Calculated properties

Compound & Symmetry & Theory & Bulk modulus B$_{0}$ [GPa] \\
\hline
vanadium(III) oxide hydroxide & Pmn2$_{1}$ & r2SCAN+rVV10 & 156 \\